1. Sc4Os3Ru3Co2 [R-3m], 1 + 1 superlattice: HSE (remark: doubtful: the cells may be in different spin or electronic states, so their differences needn't come from the stated change) magnetic moment per atom 0.2 μ_B/atom
2. Co4Fe2SiZn [P4/mmm, No. 123], 1 + 1 superlattice: r²SCAN cell volume per atom 11 Å³ per atom
3. MnFe2Ge [P4/mmm]: PET-OMat-S (machine-learned potential) elastic stiffness constant C44 103.8 GPa, Poisson's ratio (Hill) 0.323, polycrystalline P-wave velocity 5.629 km/s, S-wave velocity of the polycrystalline material 2.880 km/s, elastic Debye temperature θD 417.0 K
4. AuCuFePt [I-4m2, No. 119]: r²SCAN density of states N(E) averaged over approximately EF ± 0.4 eV 0.585 states/eV per atom, spin polarization P close to the Fermi level -62.89 %, max. atomic spin moment ms 3.385 μB